{"formula": "tetragonal Cs2RuF2Br4", "sg": "I4/mmm, No. 139", "xc": "DFT-HSE06", "cell parameter a [Å]": 7.675, "c-axis length [Å]": 10.45, "mass density [g/cm^3]": 3.909, "⟨d_NN⟩ [Å]": 2.578, "mean nearest-neighbour (NN) separation for bromine [Å]": 2.505}
{"formula": "hexagonal Y3Ag3Si2Ge", "sg": "P-62m, No. 189", "xc": "DFT (LDA)", "density of states within about 0.4 eV of the Fermi energy [states/eV per atom]": 0.209}